First-principles data

| Compound | Space group | Theory | Density ρ [g/cc] | ⟨dNN⟩ [Å] | Lattice constant a [Å] | c-axis lattice parameter [Å] | ⟨dNN⟩ (P site, 3-fold coordination) [Å] |
|---|---|---|---|---|---|---|---|
| PTaC₂ | R3m | PBE+D3(BJ) | 8.501 | 1.856 | 3.034 | 17.34 | 1.822 |